Calculated properties

Within RPBE, a lone Co adatom on the Ti-alloyed Al(111) surface, with Ti in 25% of top-layer sites (remark: not checked against measurements; the adatom is metastable, as it's lower once it enters or rearranges the surface; functionals disagree on its spin; the added element's arrangement is assumed) is found to have a lowest-barrier direction's hop activation energy of 0.437 eV.

Ga on Al's site next to Zn on Al's site in α-Al2O3 [R-3c] (charge 0, spin 1/2, about C1 symmetry, nucleus: O with 4 Al at 1.87 to 2.01 Å, 2.52 Å from the atom with the most spin) was studied in HSE06 hybrid DFT (remark: HSE06, which gave the structure, may spread the hole too far), where its ¹⁷O isotropic hyperfine coupling constant equals -14.7 MHz, its anisotropic ¹⁷O hyperfine coupling constant b (A∥ = a + 2b) equals -18.9 MHz, its ¹⁷O NQCC equals -1.10 MHz, its ηQ equals 0.74, its Voronoi atomic spin population ρ equals 0.108 electrons and its net s-electron spin within the atom's projector augmented-wave sphere equals 0.003 electrons.

Lu_W in free-standing monolayer 2H-WSe2 was studied in r²SCAN+rVV10 (remark: such values missed their lab check), where its (−/2−) defect level above the top of the valence band equals 1.63 eV, its (−/2−) defect level below the bottom of the conduction band equals 0.07 eV and its defect level ε(-1/-2) with respect to the vacuum level equals -3.71 eV.

An O atom (bonded to 1 Ga and 3 Zn; to 1 Ga and 2 Zn without the defect; 2.89 Å from the defect) at an O vacancy (charge 0; the missing O was bonded to 1 In, 2 Ga and 1 Zn; nearest metals In at 1.6 Å, Ga at 2.0 Å, Zn at 2.1 Å, Ga at 2.2 Å and Zn at 3.6 Å) in a-InGaZnO (In:Ga:Zn = 1:3:2) was studied in r2SCAN meta-GGA (remark: such values missed their lab check; a learned potential made the glass; the sign means little, as η is near 1), where its electric quadrupole coupling constant C_Q of the O-17 nucleus equals 3.89 MHz and its asymmetry parameter η of the electric field gradient tensor equals 0.94.

An O atom (bonded to 3 In and 1 Ga; 3.35 Å from the defect) at an O vacancy (charge +2; the missing O was bonded to 2 In and 1 Ga; nearest metals In at 2.3 Å, Ga at 2.3 Å, In at 2.4 Å, Ga at 3.2 Å and In at 3.4 Å) in amorphous In-Ga oxide (In:Ga = 3:1) was studied in r2SCAN meta-GGA (remark: not checked against measurements; a learned potential made the glass; includes a lasting rearrangement of the glass; without the cell's charged background, about 0.2 eV higher per unit of positive charge; with the core hole its sign may differ), where its O 1s binding energy shift in the initial-state approximation, relative to the O mean in the pristine film equals 0.20 eV and its O 1s BE shift (initial state only, same atom, defective minus pristine) equals 0.22 eV.

the reaction SiF2CH3* → CH3* + SiF2* on Mo/Si-terminated tetragonal MoSi2(110) was studied in RPBE//rev-vdW-DF2, where its energy barrier for the surface reaction from the adsorbed initial state equals 1.05 eV.

The Ga_Al–Ge_Al center in AlN (charge 0, spin 1/2, about Cs symmetry, nucleus: N with 3 Al at 1.86 to 1.89 Å and 1 Ge at 1.99 Å, 1.99 Å from the atom with the most spin) was studied in HSE06 hybrid DFT (remark: this charge is never the stable one), where its integrated p spin density inside the atomic PAW sphere equals 0.073 electrons.

initially bare CoSi2(111), ending in a Si-Co-Si trilayer, after adsorbing 16.4 O per nm² (1.10 nm² cell) was studied in r²SCAN+rVV10 (remark: a rebuilt layer, which a real surface needn't reach; from a provisional projection; the slab may be too thin), where its ⟨ICOHP⟩ of O–Si bonds, added O bound to 2 Si equals -8.80 eV and its mean O-Si bond order (ICOBI) for added O bonded to 2 Si equals 0.75.

Within DD-r²SCAN, the N_O–V_Zn center in ZnO (overall spin moment 2 μB when the defect charge is -1, 1 μB when it is -2) (remark: one charge is never the lowest (negative U); such barriers missed their lab check, and real ones can be far lower) is found to have a classical activation energy for electron capture at charge -1, from the CC diagram of 0.03 eV, a nonradiative electron capture barrier in the Marcus approximation, charge state -1 before capture of 0.08 eV and a Marcus activation energy for hole capture by the defect in charge state -2 of 0.28 eV.

Within harmonic transition-state theory on r²SCAN+rVV10//rev-vdW-DF2, the reaction Rh(Me-amd)(CO)2* → Rh(Me-amd)(CO)* + CO* on Rh(111) precovered with 5.1 C2H5 per nm² (1.57 nm² cell, Me-amd: N,N'-dimethylacetamidinate) (remark: the same calculation in rev-vdW-DF2 missed its lab check on clean surfaces' barriers; any barrier to entering the layer is left out; the slab's lower magnetic state isn't used; may be too fast, as any rise to the separated fragments isn't counted) is found to have a common logarithm of the reaction probability per surface collision from the gas phase at 300 °C, layer blocking not included of 0.0.

Within rev-vdW-DF2, hydrogen interstitial in the subsurface region of θ-CuAl2(001) (Al-terminated) (H coverage of 1.4 atoms/nm², most favorable site 2.15 to 5 Å beneath the surface) is found to have a largest atomic displacement in the host lattice of 0.25 angstrom and a deformation energy E_def of the host lattice of 0.26 eV.

The reaction 1/2 I2(g) → I(surface) on reconstructed C54 TiSi2(001) slab with 0.6 I per nm² adsorbed (cell area 1.57 nm²) was studied in RPBE//r²SCAN+rVV10 (remark: not checked against measurements), where its average reaction energy from zero to this coverage equals -1.40 eV.